HSE06 on r²SCAN geometries predicts that an O atom (bonded to 2 In and 1 Ga; 1.56 Å from the defect) at an O vacancy (charge +2; the missing O was bonded to 1 In, 1 Ga and 1 Zn; nearest metals In at 2.2 Å, Ga at 2.4 Å, Zn at 2.7 Å, Zn at 2.8 Å and In at 3.2 Å) in amorphous InGaZnO4 (remark: such values missed their lab check; a learned potential made the glass) has a C_Q(¹⁷O) of 6.36 MHz.